{"formula": "amorphous InGaZnO₄", "case": "Ga atom (bonded to 4 O; 3.91 Å from the defect) at interstitial H (charge -1; as a hydroxyl; nearest metals Ga at 2.4 Å, Ga at 2.4 Å, Zn at 2.6 Å, Zn at 3.1 Å and Zn at 3.1 Å)", "xc": "DFT-r2SCAN", "remark": "not checked against measurements; a learned potential made the glass; metals trap two of the electrons, and in HSE06 such forms are almost never as stable as charge +1; includes a lasting rearrangement of the glass; without the cell's charged background, about 0.2 eV higher per unit of positive charge; with the core hole its sign may differ", "ΔEB(Ga 1s, initial state) with respect to the pristine-film Ga average [eV]": 0.39, "initial-state chemical shift of the Ga 1s XPS binding energy from the same atom's defect-free value [eV]": 0.01}